Simulation summary

Crystal, System, Method, Remark, ¹⁷O NMR quadrupolar coupling parameter C_Q [MHz]
amorphous InGaZnO4 of low density (5.53 g/cm³), "O atom (bonded to 2 In and 1 Ga at 1.81 to 2.14 Å), defect-free, quenched sample 1", HSE06 on r²SCAN geometries, such values missed their lab check; a learned potential made the glass, 5.17